a-SiO2 terminated by OH at an areal density of 4.1 nm⁻², gain peak (mostly the O-H stretch of weakly hydrogen-bonded OH bonded to Hf and Si) in the infrared difference spectrum (after less before, reacting groups only, field normal to the surface, 20 cm-1 line width) of the step (O)2HfCl2* + H2O → (O)2HfCl(OH)* + HCl (earlier: HfCl4 binds at O-H and loses Cl as HCl, then the grafted group loses Cl as HCl to another O-H), 1.5 nm² cell by r2SCAN+rVV10 (remark: such values missed their lab check in r2SCAN+rVV10; one small patch, and a learned potential made the glass; the product may have lower forms) -> vibrational frequency in the harmonic approximation 3637 cm^-1